Computed values

## a CuInP2S6-type monolayer of CuBiP2S6 in its polar form, the polar form is taken with its dipole pointing up, in an applied vertical field D/ε0, positive upward, atoms held fixed
HSE06 on r2SCAN+rVV10 geometries results
remark: not checked against measurements
calculated band gap at -2 V/nm: 2.938 eV
calculated band gap at 0 V/nm: 2.930 eV
calculated band gap at 2 V/nm: 2.921 eV